First-principles data

alpha-quartz SiO2 (P3221), C on Si's site next to S on O's site, charge -1, spin 1/2, about C1 symmetry, nucleus: S with 1 Si at 1.97 Å, part of the defect, 3.05 Å from the atom with the most spin; r2SCAN on HSE06 geometries (remark: a lower, rearranged state exists; the isotropic part lacks core polarization); isotropic component of the sulfur-33 hyperfine interaction 8.70 MHz; ³³S anisotropic hf interaction constant b (A_parallel = a_iso + 2b) 0.54 MHz
cubic diamond (C), nearest-neighbor S_C–V_C pair, charge -1, spin 1/2, about D3d symmetry, nucleus: S with 6 C at 1.97 Å, part of the defect and with the most spin; PBEsol on HSE06 geometries (remark: the isotropic part lacks core polarization); isotropic component of the sulfur-33 hyperfine interaction 1013 MHz; ³³S anisotropic hf interaction constant b (A_parallel = a_iso + 2b) -1.35 MHz
monoclinic HfO2 (No. 14), nearest-neighbor S_O–F_i pair, charge 0, spin 1/2, on the O site with 3 Hf at a mean 2.08 Å, about C1 symmetry, nucleus: S with 3 O at 2.24 to 2.53 Å, 4 Hf at 2.45 to 2.64 Å and 1 F at 2.54 Å, part of the defect and with the most spin; HSE (remark: this charge is never the stable one; the isotropic part lacks core polarization); isotropic component of the sulfur-33 hyperfine interaction 25.8 MHz; ³³S anisotropic hf interaction constant b (A_parallel = a_iso + 2b) 59.1 MHz
cubic BN (No. 216), nearest-neighbor C_N–S_N pair, charge +1, spin 1/2, about Cs symmetry, nucleus: S with 4 B at 1.79 to 1.81 Å, part of the defect, 2.5 Å from the atom with the most spin; DD-PBE0 on HSE06 geometries (remark: the isotropic part lacks core polarization); isotropic component of the sulfur-33 hyperfine interaction 28.6 MHz; ³³S anisotropic hf interaction constant b (A_parallel = a_iso + 2b) 12.7 MHz
wurtzite GaN (P63mc), S on N's site next to a vacancy of Ga, charge -1, spin 1/2, about C1 symmetry, nucleus: S with 3 Ga at 2.24 to 2.27 Å, part of the defect, 3.08 Å from the atom with the most spin; r2SCAN on HSE06 geometries (remark: the isotropic part lacks core polarization); isotropic component of the sulfur-33 hyperfine interaction 13.4 MHz; ³³S anisotropic hf interaction constant b (A_parallel = a_iso + 2b) 2.43 MHz
diamond cubic Si (No. 227), nearest-neighbor Pt_Si–S_Si pair, charge +1, spin 1/2, about C1 symmetry, nucleus: S with 3 Si at 2.33 Å and 1 Pt at 2.45 Å, part of the defect, 2.45 Å from the atom with the most spin; r2SCAN on HSE06 geometries (remark: rough, as it's sensitive to the k-mesh; the isotropic part lacks core polarization); isotropic component of the sulfur-33 hyperfine interaction -2.82 MHz; ³³S anisotropic hf interaction constant b (A_parallel = a_iso + 2b) -0.67 MHz
wurtzite AlN (P63mc), Be on Al's site next to S on N's site, charge +1, spin 1/2, about Cs symmetry, nucleus: S with 1 Be at 2.04 Å and 3 Al at 2.21 to 2.30 Å, part of the defect, 3.11 Å from the atom with the most spin; HSE (remark: the isotropic part lacks core polarization); isotropic component of the sulfur-33 hyperfine interaction 7.97 MHz; ³³S anisotropic hf interaction constant b (A_parallel = a_iso + 2b) 4.21 MHz